Calculated properties

Formula, Case, Theory, "Mean Mg charge state from Bader partitioning, positive for electron loss [e]", "Mean Zr charge state from Bader partitioning, positive for electron loss [e]", "Mean O charge state from Bader partitioning, positive for electron loss [e]"
polar o-ZrO2 with 3.12% of the cations replaced by Mg and 1.56% of the O sites left vacant as compensation, "clamped to the polar phase's (001) plane at +3% biaxial strain, in its own lowest orientation, one quasi-random Zr31MgO63 cell", r²SCAN+rVV10, 1.76, 2.69, -1.35